Simulation summary

| Compound | Symmetry | Functional | Result |
|---|---|---|---|
| calcium molybdenum iron silicide (Ca2MoFeSi2) | P-4m2 | SevenNet-0 (machine-learned potential) | modulus of rigidity (Hill average) 27.12 GPa; polycrystalline Young's modulus (Hill) 67.23 GPa; C11 104.5 GPa; C12 60.15 GPa; C13 29.72 GPa; C33 32.74 GPa |
| RuCoNiSi6 | Imm2 | PET-OMat-S (machine-learned potential) | modulus of rigidity (Hill average) 43.38 GPa; polycrystalline Young's modulus (Hill) 119.6 GPa; Poisson's ratio (Hill) 0.378; longitudinal sound speed in the polycrystalline material 6.543 km s⁻¹; isotropic aggregate V_S 2.897 km s⁻¹; Debye temperature from elastic constants 405.6 K |